DFT results

[HSE06] BaTeSe3 (P21/m): calculated direct band gap = 1.43 eV, bandgap calculated with spin–orbit coupling (SOC) = 1.42 eV, calculated direct gap E_g,dir with spin-orbit coupling included = 1.42 eV
[HSE06] AgV(SO4)2 (C2/m): calculated direct band gap = 2.81 eV
[HSE06] C12H12F5NO4Ti (P-1): calculated direct band gap = 4.12 eV, bandgap calculated with spin–orbit coupling (SOC) = 4.12 eV
[HSE06] cubic Ti₄GaTe₈ (#216): calculated direct band gap = 0.52 eV
[HSE06] elpasolite DyNaCs₂Br₆ (remark: 4f levels left out): calculated direct band gap = 5.54 eV
[HSE06] orthorhombic Fe₃B₂O₆ (#58): calculated direct band gap = 3.23 eV
[HSE06] monoclinic NpSc₂Cs₃S₆ (#12): calculated direct band gap = 1.60 eV
[r2SCAN] monoclinic Zn₃B₂O₆ (#15): calculated direct band gap = 3.62 eV
[HSE06] rhombohedral VMgKO₄ (#148): calculated direct band gap = 5.46 eV, bandgap calculated with spin–orbit coupling (SOC) = 5.43 eV
[HSE06] rhombohedral Zr₄HgS₈ (#166): calculated direct band gap = 0.37 eV, bandgap calculated with spin–orbit coupling (SOC) = 0.37 eV, calculated direct gap E_g,dir with spin-orbit coupling included = 0.37 eV
[GW (G0W0@r2SCAN)] cubic ordered Mg₀.₂₅Cd₀.₇₅Te (#215): calculated direct band gap = 2.32 eV, Z_VBM = 0.78, spectral weight of the quasiparticle peak at the CBM = 0.80, bandgap calculated with spin–orbit coupling (SOC) = 2.07 eV, calculated direct gap E_g,dir with spin-orbit coupling included = 2.07 eV
[r2SCAN] orthorhombic PdSrRbF₆ (#74): calculated direct band gap = 1.57 eV
[HSE06] orthorhombic TaAg₃F₈ (#21): calculated direct band gap = 3.40 eV, bandgap calculated with spin–orbit coupling (SOC) = 3.32 eV, calculated direct gap E_g,dir with spin-orbit coupling included = 3.35 eV
[HSE06] monoclinic ScBaTe₃ (#12): calculated direct band gap = 1.75 eV, bandgap calculated with spin–orbit coupling (SOC) = 1.41 eV, calculated direct gap E_g,dir with spin-orbit coupling included = 1.67 eV
[HSE06] monoclinic Ga₂FeGeO₆ (#15): calculated direct band gap = 1.38 eV
[HSE06] monoclinic Rb₃HSe₂O₈ (#15): calculated direct band gap = 5.96 eV, bandgap calculated with spin–orbit coupling (SOC) = 5.96 eV